When NSn2Th in P4/nmm, #129 is calculated with r2SCAN+rVV10, the density is 8.55 g/cm³, the energy above competing phases is 27 meV/atom, the cohesive energy is 5.55 eV/atom and the states at Fermi level is 0.25 per eV per atom.
We ran Boltzmann equation in PET-MAD, on a structure that the potential relaxed and DFT didn't on ScSe2Te2Y in P-1, #2 (temperature: 300) and found that its share of the lattice thermal conductivity that is tunnelling between modes at 300 K by the Boltzmann equation in a learned potential is 12.90 %, its share of the heat-carrying phonons' scattering that is by four-phonon collisions at 300 K by the Boltzmann equation in a learned potential is 6.1 %, its free path beyond which half of the heat is carried at 300 K by the Boltzmann equation in a learned potential is 15.8 nm, its lattice thermal conductivity along a at 300 K by the Boltzmann equation in a learned potential is 1.46 W/(m K), its lattice thermal conductivity along b at 300 K by the Boltzmann equation in a learned potential is 1.37 W/(m K) and its lattice thermal conductivity along c at 300 K by the Boltzmann equation in a learned potential is 1.28 W/(m K).
We ran r2SCAN meta-GGA on As4Ca4GaLi in P2_1, #4 and found that its bulk modulus is 46 GPa.
We ran r2SCAN, for the best-conducting or the mean polarisation on CdPr2Sn4 in Pnma, #62 and found that its energy of the lowest plasmon for the best-conducting or the mean polarisation is 12.89 eV.
When CdGaGeInN4 in Pc, #7 is calculated with r2SCAN meta-GGA, the bulk modulus is 165 GPa.
We ran r2SCAN meta-GGA on B2Ga in P6/mmm, #191 and found that its root-mean-square Fermi velocity is 17.39 10⁵ m/s, its plasma frequency along a is 10.67 eV, its plasma frequency along b is 10.67 eV and its plasma frequency along c is 12.05 eV.
When gadolinium pyrosilicate (Gd2Si2O7) in Fd-3m, #227 is calculated with r2SCAN, with HSE06's ε∞, the static permittivity is 17.6.
When LaN4NaZr2 in R-3m, #166 (temperature: 300, bands: hse06, carriers: electrons, doping: 19) is calculated with perturbation theory (r2SCAN), the electronic permittivity, as AMSET was given it is 8.0.